DFT results

[r2SCAN meta-GGA] MgCdHfGeO6 in R3: hole eff. mass (directional harmonic avg.) = 2.007 m_e
[PBEsol+D3] monoclinic RbCuH₂O₂ in C2, No. 5, with the lattice vectors of KCuH₂O₂ (remark: doubtful): hole eff. mass (directional harmonic avg.) = 4.803 m_e
[optB86b-vdW] SiC in P63/mmc: hole eff. mass (directional harmonic avg.) = 0.658 m_e [measured: SiC (α, P63mc): hole mass = 1 m_e (weighted average)]
[GGA-PBEsol] orthorhombic GeSi₉ in Imm2, No. 44: hole eff. mass (directional harmonic avg.) = 0.205 m_e
[GGA-PBEsol] monoclinic potassium yttrium cadmium chloride KYCd₂Cl₈ in Cm, No. 8: hole eff. mass (directional harmonic avg.) = 3.687 m_e
[DFT-LDA] cubic barium yttrium niobium oxide Ba₂YNbO₆ in Fm-3m, No. 225, (111) in-plane biaxial strain of -2%: hole eff. mass (directional harmonic avg.) = 1.405 m_e
[GGA-PBEsol] monoclinic HfGeO₄ in Pc, No. 7 (remark: doubtful): hole eff. mass (directional harmonic avg.) = 3.140 m_e
[DFT-LDA] trigonal Mo₂SeTe₃ in P3m1, No. 156: hole eff. mass (directional harmonic avg.) = 1.906 m_e
[DFT-LDA] tetragonal SrTiO₃ in I4/mcm, No. 140, (001) in-plane biaxial strain of -1% (remark: doubtful): hole eff. mass (directional harmonic avg.) = 1.505 m_e
[GGA-PBE] rhombohedral magnesium zinc oxide Mg₂Zn₃O₅ in R3m, No. 160: hole eff. mass (directional harmonic avg.) = 0.742 m_e
[DFT-LDA] trigonal Mg₃S₂Se in P31m, No. 157: hole eff. mass (directional harmonic avg.) = 0.597 m_e
[GGA-PBE] rhombohedral indium gallium aluminum oxide InGaAl₂O₆ in R3, No. 146, (0001) in-plane biaxial strain of -0.5%: hole eff. mass (directional harmonic avg.) = 1.758 m_e, elastic strain energy = 0.835 meV per atom, mean in-plane stress σ_∥ (positive = tensile) = -2.345 GPa